1. W monomer on Ta(110) with a quarter of the first-layer atoms replaced by Cu: transition-state theory on RPBE with r2SCAN+rVV10's prefactor (remark: not checked against measurements; the added element's arrangement is assumed) hop frequency per pathway in the easiest direction at 25 °C 1.3e-09 s⁻¹, hop frequency per pathway in the easiest direction at 100 °C 2.7e-05 s⁻¹, hop frequency per pathway in the easiest direction at 250 °C 2.1 s⁻¹, hop frequency per pathway in the easiest direction at 400 °C 1100 s⁻¹
2. F_1 on Ru(10-10): transition-state theory on RPBE with PBEsol's prefactor (remark: the same calculation in r2SCAN+rVV10 missed its lab check on barriers; the program warned about an electronic state; the slab's magnetism may be an artefact; only a scale, as the barrier is under 3 kT) hop frequency per pathway in the easiest direction at 25 °C 9.9e+11 s⁻¹, hop frequency per pathway in the easiest direction at 100 °C 1.4e+12 s⁻¹, hop frequency per pathway in the easiest direction at 250 °C 2.1e+12 s⁻¹, hop frequency per pathway in the easiest direction at 400 °C 2.7e+12 s⁻¹